{"compound": "In2SeS", "space_group": "R3m", "system": "+1.5% uniaxial strain along [0001], other dimensions held", "method": "r²SCAN+D3(BJ)", "calculated smallest direct gap [eV]": 0.952}